{"formula": "Ti5Sb3", "sg": "I4/mcm", "case": "(101) facet, 4.8 Å film", "xc": "PBEsol", "density of states within about 0.2 eV of the Fermi level [states/eV per atom]": 1.195}
{"formula": "Ta2W3Mo4", "sg": "P-3m1", "case": "(11-20) facet, 8.9 Å film", "xc": "SG4", "density of states within about 0.2 eV of the Fermi level [states/eV per atom]": 0.719}